Simulation summary

| Compound | Functional | Remark | Result |
|---|---|---|---|
| amorphous Hf0.5Nb0.5Ox | r2SCAN with HSE06's shift | a learned potential made the glass | calculated Tauc gap 4.20 eV; refractive index at 633 nm 2.123 |
| amorphous Al-Si-O-N (cation ratio Al:Si = 72:28, N/(N+O) = 0.19) | r2SCAN+rVV10 | a learned potential made the glass | density 2.905 g/cm³; Young's modulus 148 GPa; mean coordination of the cations 4.28; mean bond length 1.777 Å; formation energy -2.72 eV/atom |
| amorphous As–S (27 at.% As and 73 at.% S) | DFT (r2SCAN) | a learned potential made the glass | static dielectric constant 7.89 |
| amorphous Ge–Si–As–Se (30 at.% Ge, 10 at.% Si, 11 at.% As and 49 at.% Se) | r2SCAN+D3 | a learned potential made the glass | formation energy -0.165 eV/atom |
| amorphous HfTaSiOx (Hf:Ta:Si = 85:9:6) | r2SCAN with HSE06's shift | a learned potential made the glass | calculated Tauc gap 5.21 eV; refractive index at 633 nm 2.073 |
| amorphous Zr65Lu35 oxide | r2SCAN with HSE06's shift | a learned potential made the glass | calculated Tauc gap 5.13 eV; refractive index at 633 nm 2.134 |
| amorphous Y0.56Si0.44Ox | DFT (r2SCAN) | a learned potential made the glass | static dielectric constant 12.8 |
| amorphous Ge–As–Sb–Te–Se (18 at.% Ge, 27 at.% As, 11 at.% Sb, 36.1 at.% Te and 7.9 at.% Se) | hybrid DFT (HSE06) | a learned potential made the glass | calculated gap without tail states 1.42 eV |
| amorphous Ge–As–Sb–Te (18 at.% Ge, 27 at.% As, 5 at.% Sb and 50 at.% Te) | r2SCAN with HSE06's shift | a learned potential made the glass; this method failed a lab check: Tauc gap, between like materials | calculated Tauc gap 0.662 eV |
| amorphous Hf73Y13Al9Si5 oxynitride with 6% N | DFT (r2SCAN) | a learned potential made the glass | static dielectric constant 16.9 |
| amorphous Sn0.42In0.39Mg0.19Ox | r2SCAN+rVV10 | a learned potential made the glass | density 6.224 g/cm³; Young's modulus 118 GPa; mean coordination of the cations 5.68; mean bond length 2.101 Å; formation energy -1.94 eV/atom |
| amorphous Si0.52Mg0.25P0.23Ox | r2SCAN+rVV10 | a learned potential made the glass | density 2.425 g/cm³; Young's modulus 63.5 GPa; mean coordination of the cations 4.14; mean bond length 1.708 Å; formation energy -2.82 eV/atom |
| amorphous HfTaZrOx (Hf:Ta:Zr = 80:15:5) | DFT (r2SCAN) | a learned potential made the glass | static dielectric constant 19.1 |
| amorphous Hf35Ta35Al30 oxide | DFT (r2SCAN) | a learned potential made the glass | static dielectric constant 15.9 |
| amorphous Sn0.48Zn0.26Al0.2Ga0.06Ox | DFT (r2SCAN) | a learned potential made the glass | static dielectric constant 12.4 |
| amorphous Hf0.54Ti0.35La0.11Ox | r2SCAN with HSE06's shift | a learned potential made the glass | calculated Tauc gap 4.30 eV; refractive index at 633 nm 2.170 |
| amorphous Si79B16Ti5 oxide | DFT (r2SCAN) | a learned potential made the glass | static dielectric constant 4.07 |
| amorphous indium zinc oxide (In0.61Zn0.39O1.305) | DFT (r2SCAN) | a learned potential made the glass | static dielectric constant 14.2 |
| amorphous Al0.58Ta0.42Ox | r2SCAN with HSE06's shift | a learned potential made the glass | calculated Tauc gap 5.00 eV; refractive index at 633 nm 1.873 |
| amorphous B0.234C0.766:H (23 at.% H, ρ = 2.281 g/cm³) | DFT (r2SCAN) | a learned potential made the glass | static dielectric constant 10.8 |
| amorphous Al0.57Si0.36Ca0.07Ox | DFT (r2SCAN) | a learned potential made the glass | static dielectric constant 6.35 |
| amorphous Si0.5B0.33Al0.17Ox | r2SCAN+rVV10 | a learned potential made the glass | density 2.201 g/cm³; Young's modulus 53.6 GPa; mean coordination of the cations 3.67; mean bond length 1.574 Å; formation energy -2.85 eV/atom |
| amorphous Sn75In25 oxide | DFT (r2SCAN) | a learned potential made the glass | static dielectric constant 16.5 |
| amorphous antimony-selenium (40 at.% Sb and 60 at.% Se) | r2SCAN+rVV10 | a learned potential made the glass | density 5.209 g/cm³; Young's modulus 18.2 GPa; mean coordination 2.54; mean bond length 2.641 Å; formation energy -0.195 eV/atom |
| amorphous Sn0.55Zn0.19Si0.18Al0.08Ox | DFT (r2SCAN) | a learned potential made the glass | static dielectric constant 11.4 |
| amorphous Si0.53Zr0.24Al0.23Ox | r2SCAN with HSE06's shift | a learned potential made the glass | calculated Tauc gap 5.66 eV; refractive index at 633 nm 1.649 |
| amorphous La0.5Si0.27Te0.23Ox | DFT (r2SCAN) | a learned potential made the glass | static dielectric constant 16.9 |
| amorphous Si48Se29Te23 | DFT (r2SCAN) | a learned potential made the glass | static dielectric constant 8.56 |
| amorphous Ge20As8Se72 | r2SCAN with HSE06's shift | a learned potential made the glass; this method failed a lab check: Tauc gap, between like materials | calculated Tauc gap 1.73 eV |
| amorphous Bi0.55Nb0.21Te0.24Ox | r2SCAN+rVV10 | a learned potential made the glass | density 7.081 g/cm³; Young's modulus 50.7 GPa; mean coordination of the cations 5.29; mean bond length 2.189 Å; formation energy -1.70 eV/atom |
| amorphous Si-Al-Y-O-N (cation ratio Si:Al:Y = 53:35:12, N/(N+O) = 0.25) | DFT (r2SCAN) | a learned potential made the glass | static dielectric constant 8.31 |
| amorphous Zr0.44Al0.37Ta0.19Ox | r2SCAN+rVV10 | a learned potential made the glass | density 5.448 g/cm³; Young's modulus 133 GPa; mean coordination of the cations 5.71; mean bond length 2.005 Å; formation energy -3.37 eV/atom |